Simulation summary

[PBE+D3(BJ)] SnPtS4 (No. 10): hole mass (harmonic mean over directions) = 0.485 m_e